rev-vdW-DF2 predicts that cyclo-CH(O)CHCHCHCHCHCHCH_ads at the Cu(111) surface has a shortest O–Cu bond length between adsorbate and surface of 2.02 Å, a shortest C–Cu bond length between adsorbate and surface of 2.16 Å, an O-C bond length of the adsorbed species of 1.43 Å and a longest intra-adsorbate C-C bond length of 1.53 Å.